V_O in amorphous In-Zn-O (In:Zn = 1:5 at. ratio), 150-atom sample no. 4 / r2SCAN + transition-state theory (remark: a learned potential made the glass; not checked against measurements) / log10 of the diffusivity's Arrhenius prefactor in cm²/s (charge +2, 100 to 400 °C) -1.4
low-density amorphous InGaZnO<sub>4</sub> (mass density 5.24 g/cm³) containing an H_i defect, 168-atom sample no. 1 / HSE06 (relaxed in HSE06) + transition-state theory with r2SCAN prefactors (remark: a learned potential made the glass; the activation energy is too high, to judge by measurements) / log10 of the diffusivity's Arrhenius prefactor in cm²/s (charge +1, 100 to 400 °C) -1.5
V_O in amorphous In-Zn-O (In:Zn = 2:1 at. ratio), 168-atom sample no. 8 / HSE06 (relaxed in HSE06) + transition-state theory with r2SCAN prefactors (remark: a learned potential made the glass; not checked against measurements; corrected for the glass's own relaxation) / log10 of the diffusivity's Arrhenius prefactor in cm²/s (charge +2, 100 to 400 °C) 0.9
interstitial H in amorphous In-Ga oxide (In:Ga = 1:5), 180-atom sample no. 4 / HSE06 + transition-state theory with r2SCAN prefactors (remark: a learned potential made the glass; the activation energy is too high, to judge by measurements) / log10 of the diffusivity's Arrhenius prefactor in cm²/s (charge +1, 100 to 400 °C) -1.3